DFT results

We ran r²SCAN on a defect pair of a La atom occupying a Hf lattice site and a La atom occupying a Zr lattice site in HfZrO4 (hafnium zirconate) [Pc] (alloy with ordered site occupancies, energetically preferred defect structure taken separately for each charge) (remark: the pair may not be bound; its two charges lie on unlike sites or axes; not checked against measurements) and found that its transition level above valence band (0/-2) is 0.35 eV, its pressure coefficient of the transition level's height above the valence band (0/-2) is 1 meV/GPa and its pressure coefficient of the transition level's depth below the conduction band (0/-2) is 12 meV/GPa.